DFT results

r2SCAN+rVV10 run on Sb2Se2S in P-3m1, no. 164 finished: formation enthalpy = -0.27 eV per atom